[transition-state theory on r²SCAN+rVV10] stepped W(110) surface with a single Rh adatom at a close-packed step (remark: this method missed its lab check on barriers; the slab's magnetism may be an artefact): rate per path of hopping along the step's foot (25 °C) = 620 s⁻¹, rate per path of hopping along the step's foot (100 °C) = 55000 s⁻¹, rate per path of hopping along the step's foot (250 °C) = 9.2e+06 s⁻¹, rate per path of hopping along the step's foot (400 °C) = 1.6e+08 s⁻¹
[transition-state theory on r²SCAN+rVV10] single Ag adatom at an A-type step on Ag(111) (remark: this method missed its lab check on barriers): rate per path of hopping along the step's foot (25 °C) = 4.3e+07 s⁻¹, rate per path of hopping along the step's foot (100 °C) = 3.9e+08 s⁻¹, rate per path of hopping along the step's foot (250 °C) = 4.9e+09 s⁻¹, rate per path of hopping along the step's foot (400 °C) = 2e+10 s⁻¹
[transition-state theory on RPBE with PBEsol's prefactor] stepped Rh(100) surface with a single Ru adatom at a close-packed step (remark: the same calculation in r2SCAN+rVV10 missed its lab check on barriers; functionals disagree on its spin): rate per path of hopping along the step's foot (25 °C) = 0.22 s⁻¹, rate per path of hopping along the step's foot (100 °C) = 110 s⁻¹, rate per path of hopping along the step's foot (250 °C) = 130000 s⁻¹, rate per path of hopping along the step's foot (400 °C) = 6.6e+06 s⁻¹
[transition-state theory on r²SCAN+rVV10] a single Al adatom at a close-packed step of Cu(100) (remark: this method missed its lab check on barriers): rate per path of hopping along the step's foot (25 °C) = 5.3e+06 s⁻¹, rate per path of hopping along the step's foot (100 °C) = 8.5e+07 s⁻¹, rate per path of hopping along the step's foot (250 °C) = 2e+09 s⁻¹, rate per path of hopping along the step's foot (400 °C) = 1.2e+10 s⁻¹
[transition-state theory on PBEsol with r²SCAN+rVV10's prefactor] single Ir adatom at an A-type step on Ir(111) with 50% W in the edge row, at every other site (remark: the same calculation in r2SCAN+rVV10 missed its lab check on barriers; the added element's arrangement is assumed): rate per path of hopping along the step's foot (25 °C) = 1.8e-14 s⁻¹, rate per path of hopping along the step's foot (100 °C) = 3.5e-09 s⁻¹, rate per path of hopping along the step's foot (250 °C) = 0.0039 s⁻¹, rate per path of hopping along the step's foot (400 °C) = 8.7 s⁻¹
[transition-state theory on PBEsol with r²SCAN+rVV10's prefactor] stepped Mo(110) surface with a single Mg adatom at a close-packed step (remark: the same calculation in r2SCAN+rVV10 missed its lab check on barriers): rate per path of hopping along the step's foot (25 °C) = 2.7e+08 s⁻¹, rate per path of hopping along the step's foot (100 °C) = 1.8e+09 s⁻¹, rate per path of hopping along the step's foot (250 °C) = 1.5e+10 s⁻¹, rate per path of hopping along the step's foot (400 °C) = 5.1e+10 s⁻¹
[transition-state theory on RPBE with PBEsol's prefactor] a single Rh adatom at an A step (with a square microfacet) of Ru(0001) (remark: the same calculation in r2SCAN+rVV10 missed its lab check on barriers): rate per path of hopping along the step's foot (25 °C) = 0.049 s⁻¹, rate per path of hopping along the step's foot (100 °C) = 32 s⁻¹, rate per path of hopping along the step's foot (250 °C) = 52000 s⁻¹, rate per path of hopping along the step's foot (400 °C) = 3.1e+06 s⁻¹
[transition-state theory on PBEsol with r²SCAN+rVV10's prefactor] a single Al adatom at a close-packed step of Al(100) (remark: the same calculation in r2SCAN+rVV10 missed its lab check on barriers): rate per path of hopping along the step's foot (25 °C) = 1.3e+08 s⁻¹, rate per path of hopping along the step's foot (100 °C) = 1.1e+09 s⁻¹, rate per path of hopping along the step's foot (250 °C) = 1.3e+10 s⁻¹, rate per path of hopping along the step's foot (400 °C) = 5e+10 s⁻¹